Simulation summary

* Ni₄La₃Si₄ in Immm, No. 71: r2SCAN density 6.24 g/cm³, energy above competing phases 12 meV/atom, cohesive energy 5.22 eV/atom, states at Fermi level 0.79 per eV per atom